First-principles data

Ag2H (P-3m1) / PBE+D3 / mean atomic volume 12.3 Å3/atom
TiAs (P6$_{3}$/mmc, #194) / DFT (PBEsol) / mean atomic volume 16.8 Å3/atom
TaW$_{2}$Nb$_{2}$ (I4/mmm, #139) / MACE-MPA-0 (machine-learned potential) / mean atomic volume 17.3 Å3/atom
Al$_{2}$ScTaO$_{7}$ (Cmmm, #65) / MACE-MPA-0 (machine-learned potential) / mean atomic volume 11.0 Å3/atom
SnReS$_{3}$Se (P3m1, #156) / rev-vdW-DF2 / mean atomic volume 21.3 Å3/atom
In$_{2}$Al$_{2}$BAs$_{5}$ (Cm, #8), -2% biaxial strain parallel to (001) / DFT (PBEsol) / mean atomic volume 22.1 Å3/atom
KNbH$_{3}$ (Pm$\bar{3}$m, #221) / DFT (PBEsol) / mean atomic volume 12.1 Å3/atom
Pb$_{2}$CGe (P6$_{3}$mc, #186) / DFT (PBE) / mean atomic volume 26.0 Å3/atom